DFT results

Formula & System & Method & Remark & ΔEB(Zr 3d5/2) relative to the substrate line [eV] \\
\hline
hydroxylated monoclinic ZrO2(-111), with 4.5 bridging OH per nm² & surface Zr atom (bonded to 6 O, and to O of the adsorbate; 1.6 Å below the adsorbate-free surface's top heavy atom; one of 2 alike) beside intact adsorbed Si(nPr)(OMe)3, coverage 0.75 per nm² & PBEsol ΔSCF on r²SCAN+rVV10 geometries & its lab check passed, but had no case like this; a bond of the surface opens; less sure for a transition metal in a compound & 0.05 \\